Calculated properties

C₁₄H₁₀Ga₂Cl₄O₄ (P1̄) / r2SCAN+D3(BJ) (remark: without LO-TO splitting) / ω_max(Γ) 3206 cm^-1
ordered GeS₀.₅Te₀.₅ (R3m), +0.75% biaxial strain in the (0001) plane / GGA-PBEsol (remark: without LO-TO splitting) / ω_max(Γ) 203 cm^-1
TaHfW₂ (Fm3̄m) / PET-MAD-S 1.6 (machine-learned potential) (remark: without LO-TO splitting) / ω_max(Γ) 176 cm^-1
Li₄Zn₃ (P6/mmm) / WC (remark: without LO-TO splitting) / ω_max(Γ) 531 cm^-1